- Hg2TeO4 (P2/c): MACE-MPA-0+D3(BJ) (machine-learned potential) volume 20 Å³ per atom